{"compound": "LuSi2NbO8", "space_group": "I-4m2, no. 119", "method": "r2SCAN meta-GGA", "remark": "doubtful: it includes the strain energy of another functional's geometry", "formation energy [eV per atom]": -3.16}